Calculations on the dissociation of adsorbed Ir(CH$_2$CHCH$_2$)$_3$ into adsorbed Ir(CH$_2$CHCH$_2$)$_2$(CH$_2$CCH$_2$) and H on CH$_3$C-precovered Ir(111) (5.0 CH$_3$C per nm²) (in-plane cell area 1.61 nm²) with r²SCAN+rVV10//rev-vdW-DF2 (remark: the same calculation in rev-vdW-DF2 missed its lab check on clean surfaces' barriers; the barrier may be too low, as DFT didn't follow the whole path; it binds differently on the clean surface; the clean surface's cell may differ in width) yield a TS energy shift, covered minus clean surface, gas-referenced of 0.75 eV.
With HSE06-D3(BJ)//r²SCAN+rVV10, we obtain for the reaction In(CH3)2* → InCH3* + CH3* (decomposition of an adsorbed fragment; the group's CH3 moves to a surface As atom that is bonded to its site, and its In atom bonds to a surface As atom that is two bonds from its site) at a threefold atom at the trench's edge and the dimer atom that it bears (Ga-CH3 and As-In(CH3)2) on otherwise clean GaAs(001)-β2(2×4) (2.55 nm² cell) (remark: r2SCAN+rVV10 missed its lab check on barriers; other bonds change too; the saddle covers only part of the step; the surface rearranged as it relaxed) a barrier height of 2.33 eV.
Calculations on an O atom (bonded to 3 Ga; 3.60 Å from the defect) at interstitial H (charge +1; as a hydroxyl; nearest metals Ga at 2.4 Å, Ga at 2.5 Å, Ga at 2.7 Å, Ga at 3.1 Å and Ga at 3.4 Å) in amorphous gallium-zinc oxide (5:1 Ga:Zn) with r²SCAN (remark: not checked against measurements; a learned potential made the glass; includes a lasting rearrangement of the glass; without the cell's charged background, about 0.2 eV higher per unit of positive charge; with the core hole its sign may differ) yield an O 1s BE shift (initial state only) vs. mean O BE of the defect-free film of 0.29 eV and a ΔE$_B$(O 1s, initial state) with respect to the same site in the defect-free cell of -0.04 eV.
Calculations on an ordered monolayer of the phosphonic acid C6H6F9O3P (R-PO(OH)2 → RPO3H* + ½ H2, R = 1H,1H,2H,2H-perfluorohexyl) on pristine Rh(111) (grafting density 2.68 molecules/nm², 1 per simulation cell) with rev-vdW-DF2 yield a number of gauche defects in the tails of 0 per cell, an average number of bonds formed with the substrate of 2 per molecule and a mean O_ads–Rh_surf bond length of 2.14 angstrom.
With r²SCAN, we obtain for a Zn atom (with a share of the trapped electrons; neighbours O at 2.02, 2.03 and 2.16 Å; nearest metal Zn at 2.34 Å; 2.7 Å from the defect) at interstitial H (charge -1; as a hydroxyl; nearest metals Zn at 2.4 Å, Zn at 2.4 Å, Zn at 2.4 Å, Zn at 2.7 Å and Ga at 2.9 Å) in amorphous gallium-zinc oxide (1:2 Ga:Zn) (remark: not checked against measurements; a learned potential made the glass; it may ionize in a larger cell; metals trap two of the electrons, and in HSE06 such forms are almost never as stable as charge +1; includes a lasting rearrangement of the glass; without the cell's charged background, about 0.2 eV higher per unit of positive charge; with the core hole its sign may differ) a Zn 1s BE shift (initial state only) vs. mean Zn BE of the defect-free film of 0.36 eV and a ΔE$_B$(Zn 1s, initial state) with respect to the same site in the defect-free cell of 0.09 eV.
With ωB97M-V/SMD//B3LYP-D4, we obtain for Int-1 in the hydrolytic cleavage of the Si-N bond of the silicon nitride model SiF$_3$-NHSiH$_3$ by water in solution (2 further explicit waters, in pure water, associative path; at this point: adduct) a Wiberg bond index of the Si–N bond to the leaving group of 0.79, an IAO charge on the central Si atom of 1.98 e, a leaving-nitrogen IAO charge of -1.20 e and a Wiberg bond order (WBO) of the new silicon–oxygen bond of 0.54.
With r²SCAN, we obtain for Na interstitial at the 30° Shockley partial dislocation in elemental silicon (space group Fd-3m) (Burgers vector 1/6⟨112⟩, line along ⟨110⟩, glide plane (111), core structure: glide set, with its core atoms paired along the line, one defect per 15.4 Å of line) a distance between sodium and its closest atom in the bulk, charge +1 of 2.51 angstrom and a Lowdin charge of Na, bulk defect in charge state +1 of 0.76 e.
With r²SCAN, we obtain for B substituting for Ge next to Sb substituting for Si in zinc-blende SiGe (an ordered alloy, charge 0, C3v symmetry, local vibrational mode: the 3rd highest of 3, 2-fold degenerate, in a phonon gap) a largest single-atom fractional contribution to the mode kinetic energy among the 3 Si neighbors 2.09 Å away from the B of the defect of 0.17, a kinetic energy fraction of the mode localized on the 2nd largest contributor of the 3 Si neighbors at 2.09 Å from the defect B of 0.17, a fraction of the mode's kinetic energy on a Si atom 2.09 Å from the defect's B atom (3rd largest fraction among 3 such atoms) of 0.17, a KE(defect B)/KE(mode) of 0.12, a mode kinetic energy fraction on the top contributor of 3 nearby Ge atoms of 0.04 and a mode kinetic energy fraction on the 2nd-largest contributor of 3 nearby Ge atoms of 0.04.
With LC-ωPBE-D3(BJ)/SMD//B3LYP-D4, we obtain for the NH$_3$-assisted reaction of H2O with Si(SiH$_3$)$_2$F-H (Si cluster model) that breaks the Si–H bond in aqueous solution (associative pathway, 3 additional explicit waters, etchant concentration 1 mol/L) (remark: this method missed its lab check; the change with temperature is unreliable) a log10 of the pseudo-first-order Eyring rate constant per bond in s⁻¹ at 80 °C and 1 mol/L etchant of 3.3.
Calculations on As on Ga's site in GaAlSb2 (space group P-4m2) (an ordered alloy) with DD-RSH-CAM yield a ZPL of the conduction-band-to-defect transition (initial charge state +1) of 0.64 eV, an E$_{rel}$ (e⁻ capture at q = +1) of 0.08 eV, a vertical emission energy for radiative electron capture by the +1 state of 0.56 eV and a PL FWHM (300 K, electron capture, initial charge +1) of 0.15 eV.
Calculations on the aqueous cleavage of the Si-O bond of Si(OSiH3)3-OSiH3 (a cluster model of SiO2) by H3PO4 with H3O⁺ (3 further explicit waters, etchant at 1 mol/L, its parts already together, associative path) with PBE0-D3(BJ)/SMD//B3LYP-D4 (remark: this method missed its lab check; the change with temperature is unreliable) yield a log10 of the Eyring rate constant per bond (s⁻¹) at 80 °C and 1 M preassociated etchant of -1.3 and a log10 of the Eyring rate constant per bond (s⁻¹) at 160 °C and 1 M preassociated etchant of -0.8.
With LAK on r²SCAN geometries, we obtain for a Ga atom (bonded to 4 O; 2.35 Å from the defect) at two interstitial H from a split H2 (charge 0; as one H on metal and a hydroxyl; the metals nearest to either H are Zn at 1.6 Å, Zn at 1.9 Å, Ga at 2.3 Å, Zn at 2.5 Å and In at 2.7 Å) in non-crystalline In–Ga–Zn oxide with [In]:[Ga]:[Zn] = 3:1:2 (remark: such values missed their lab check; a learned potential made the glass; includes a lasting rearrangement of the glass) a nuclear quadrupole coupling constant C_Q of ⁷¹Ga of -22.5 MHz.